First-principles data

Within DFT (r2SCAN), a Ga substitutional on Pt in cesium platinum iodide [Fm-3m] (1 in 4) (remark: doubtful) is found to have a net spin magnetization integrated over the cell of 0.498 μ_B and a highest spin magnetic moment among all atomic sites of 0.031 μ_B.
Within DFT-PBE, a neutral vacant Cd site in CdSiN₂ [R3m] (28-atom cell) is found to have a net spin magnetization integrated over the cell of 2.072 μ_B and a highest spin magnetic moment among all atomic sites of 0.332 μ_B.
A Fe substitutional on Cd in cadmium chromium sulfide [I4₁/amd] (1 in 4) was studied in DFT-PBEsol, where its net spin magnetization integrated over the cell equals 28 μ_B and its highest spin magnetic moment among all atomic sites equals 3.059 μ_B.
Within DFT-PBEsol, Ta substituting for Ti in cubic SrTiO3 [Pm-3m] (1 in 7) (remark: doubtful) is found to have a net spin magnetization integrated over the cell of 0.302 μ_B and a highest spin magnetic moment among all atomic sites of 0.032 μ_B.
Within DFT-PBE, a neutral vacant Al site (site 3 of 4) in ordered In₀.₅Al₀.₅P [R3m] (48-atom cell) (remark: doubtful: the moment doesn't fit the electron count, so bands are partly filled on this k-mesh) is found to have a net spin magnetization integrated over the cell of 2.311 μ_B and a highest spin magnetic moment among all atomic sites of 0.276 μ_B.
Within DFT-PBE, a neutral vacant Sc site in ScCu₂AlO₄ [P-3m1] (32-atom cell) is found to have a net spin magnetization integrated over the cell of 3 μ_B and a highest spin magnetic moment among all atomic sites of 0.214 μ_B.
Te substituting for Br (next to 2 Cd) in CdMgBr2I2 [Pmm2] (25% Te) was studied in PBE+D3(BJ), where its net spin magnetization integrated over the cell equals 1 μ_B and its highest spin magnetic moment among all atomic sites equals 0.429 μ_B.
Within DFT (LDA), a P substitutional on Si (site 2 of 3) in Ti₂Si₃C₅ [R3m] (16.7% P) (remark: doubtful) is found to have a net spin magnetization integrated over the cell of 0.000 μ_B and a highest spin magnetic moment among all atomic sites of 0.000 μ_B.
A neutral Si vacancy (site 14 of 15) in GeSi15 [Cm] (48-atom cell) was studied in DFT (r2SCAN) (remark: doubtful: the moment doesn't fit the electron count, so bands are partly filled on this k-mesh), where its net spin magnetization integrated over the cell equals 1 μ_B and its highest spin magnetic moment among all atomic sites equals 0.217 μ_B.
A neutral vacant P site (site 1 of 3) in Ga₅AlP₃As₃ [Pm] (24-atom cell) was studied in PBE+D3(BJ) (remark: doubtful: the moment doesn't fit the electron count, so bands are partly filled on this k-mesh), where its net spin magnetization integrated over the cell equals 0.760 μ_B and its highest spin magnetic moment among all atomic sites equals 0.219 μ_B.
Within DFT-PBE, an As substitutional on Se in ordered Cd₀.₅Hg₀.₅Se₀.₂₅Te₀.₇₅ [P3m1] (1 in 4) (remark: doubtful) is found to have a net spin magnetization integrated over the cell of 0.341 μ_B and a highest spin magnetic moment among all atomic sites of 0.051 μ_B.
Within DFT-PBE, a neutral vacant As site (site 2 of 2) in Al₃PAs₂ [P3m1] (54-atom cell) (remark: doubtful: the moment doesn't fit the electron count, so bands are partly filled on this k-mesh) is found to have a net spin magnetization integrated over the cell of 0.750 μ_B and a highest spin magnetic moment among all atomic sites of 0.050 μ_B.
A Ge substitutional on N (next to 3 Al and 1 Sc) in ordered Sc₀.₅Al₀.₅N [P3m1] (1 in 18) was studied in DFT-PBE, where its net spin magnetization integrated over the cell equals 1 μ_B and its highest spin magnetic moment among all atomic sites equals 0.183 μ_B.
Within mBJ, a Si substitutional on P in AlBP₂ [P-4m2] (1 in 16) (remark: doubtful) is found to have a net spin magnetization integrated over the cell of 1 μ_B.
Within PBE+D3, a neutral vacant P site (next to 4 Al) in ordered Ga₀.₅Al₁.₅NP [Pm] (32-atom cell) (remark: doubtful) is found to have a net spin magnetization integrated over the cell of 0.334 μ_B and a highest spin magnetic moment among all atomic sites of 0.076 μ_B.
Within DFT-PBEsol, Al substituting for Sn in MgZnSnO4 [Imma] (1 in 4) (remark: doubtful: the moment doesn't fit the electron count, so bands are partly filled on this k-mesh) is found to have a net spin magnetization integrated over the cell of 0.525 μ_B and a highest spin magnetic moment among all atomic sites of 0.051 μ_B.